Computed values

[DFT-PBEsol] LaTiAlGe2 (space group I-4m2), (100) surface, 4.1 Å film: E_vac − E_VBM = 4.52 eV